Simulation summary

PBEsol+SOC predicts that ScIrAl (#189) has an electronic DOS in a window of about ±0.2 eV centered on the Fermi energy of 0.656 states/eV per atom.
hybrid DFT (HSE06) gives Nb2Si2CGe3 (Cmm2) an electronic DOS in a window of about ±0.2 eV centered on the Fermi energy of 0.318 states/eV per atom.
DFT-LDA gives BaPdSiGe2 (I4mm) (+1.5% biaxial strain in the (001) plane) an electronic DOS in a window of about ±0.2 eV centered on the Fermi energy of 0.392 states/eV per atom.
DFT (PBEsol) predicts that CrCu4Rh2Pd (#115) has an electronic DOS in a window of about ±0.2 eV centered on the Fermi energy of 0.780 states/eV per atom, a near-E_F spin polarization of 44.17 % and a maximum atom-resolved spin moment of 1.763 μ_B.
HISS gives Hf3Fe (#223) (remark: not the ground state) an electronic DOS in a window of about ±0.2 eV centered on the Fermi energy of 0.750 states/eV per atom, a near-E_F spin polarization of -21.18 % and a maximum atom-resolved spin moment of 3.088 μ_B.
BLYP gives NbV5C4 (#83) an electronic DOS in a window of about ±0.2 eV centered on the Fermi energy of 0.549 states/eV per atom.
TM predicts that Ni2Se3 (#166) (at the lattice parameters of Pd2Se3) has an electronic DOS in a window of about ±0.2 eV centered on the Fermi energy of 0.722 states/eV per atom.
DFT (PBEsol) predicts that triiron aluminide (#225) (-0.75% strain applied along the [110] axis) has an electronic DOS in a window of about ±0.2 eV centered on the Fermi energy of 0.893 states/eV per atom, an avg. Fermi velocity v_F of 2.374 10⁵ m/s, a near-E_F spin polarization of -34.81 %, a maximum atom-resolved spin moment of 2.302 μ_B, an E_MAE (easy axis > 0) of -0.007 meV per atom and a K_MCA (> 0 for an easy axis) of -0.095 MJ/m³. Experimentally, unstrained Fe3Al (Fm-3m) has an ordered moment of 2.14 μB (for Fe, Fe I site) and a magnetic anisotropy constant of -0.008 MJ/m³ (298 K, annealed, fully ordered, 13.9 wt% Al).
DFT (r2SCAN) predicts that Ni6ZnSn (P-6m2) has an electronic DOS in a window of about ±0.2 eV centered on the Fermi energy of 0.880 states/eV per atom, a near-E_F spin polarization of -61.58 % and a maximum atom-resolved spin moment of 0.316 μ_B.
DFT (r2SCAN) predicts that InAs (P-6m2) has an electronic DOS in a window of about ±0.2 eV centered on the Fermi energy of 0.511 states/eV per atom.
r²SCAN+D3(BJ) gives 3R-NbS2 (R3m) (remark: doubtful: the average over energy may be far from the value at the Fermi level itself, and can even change the other way) an electronic DOS in a window of about ±0.2 eV centered on the Fermi energy of 0.920 states/eV per atom.
DFT-LDA predicts that Ta2Nb7 (#12) (under 2 GPa pressure) has an electronic DOS in a window of about ±0.2 eV centered on the Fermi energy of 1.458 states/eV per atom.